First-principles data

compound & space group & functional & remark & ΘD (elastic) [K] \\
\hline
MnRuCoSn & F-43m & DFT (PBEsol) & - & 393.9 \\
orthorhombic Mo2Si3C5 & Imm2 & MACE-MPA-0 (machine-learned potential) & - & 576.2 \\
tetragonal Nb2CrRu & P4/mmm & DFT (PBEsol) & - & 418.1 \\
orthorhombic Co5Al6 & Immm & MACE-MPA-0 (machine-learned potential) & - & 604.5 \\
orthorhombic BaPtBi3 & Pmn21 & DFT (PBEsol) & - & 128.0 \\
orthorhombic Pd6AuZn2 & Fmmm & DFT (PBEsol) & - & 280.1 \\
Ag5Cu4 & Fmmm & DFT (PBEsol) & - & 260.8 \\
monoclinic Pb3Zr2SnO9 & Cm & MACE-MPA-0 (machine-learned potential) & - & 335.1 \\
tetragonal TaMo2MnRu2 & I4/mmm & DFT (PBEsol) & - & 339.0 \\
orthorhombic TaPd2Au & Fmmm & DFT (r2SCAN) & - & 297.2 \\
orthorhombic InAlBSb3 & Imm2 & DFT (PBEsol) & - & 254.1 \\
orthorhombic SrCaMgP2 & Cmc21 & DFT (r2SCAN) & - & 386.7 \\
hexagonal Sr2AgPdNi7Au & P-6m2 & MACE-MPA-0 (machine-learned potential) & - & 310.4 \\
orthorhombic Ba6Au3As2P & Immm & DFT (r2SCAN) & - & 189.2 \\
tetragonal Ti3Pd2 & P4/mmm & DFT (PBEsol) & - & 365.1 \\
trigonal InAl3N2P2 & P3m1 & DFT (r2SCAN) & - & 494.9 \\
AlGa5P2As4 & C2/m & DFT (r2SCAN) & - & 292.0 \\
cubic Mn2CoZn & F-43m & DFT (PBEsol) & doubtful & 434.8 \\
orthorhombic Ti6Co2NiPd3 & Cmmm & DFT (r2SCAN) & - & 345.2 \\
HfZrTa2Sn2 & Fmm2 & DFT (r2SCAN) & - & 246.3 \\
orthorhombic LaAgSi & Cmcm & DFT (PBEsol) & - & 311.3 \\
monoclinic AgCuGa2Te2Se2 & C2 & B3LYP & - & 222.0 \\
orthorhombic NbPtPd4 & Cmmm & DFT (PBEsol) & - & 354.4 \\
TaNi2Au & Fmmm & DFT (r2SCAN) & - & 265.2 \\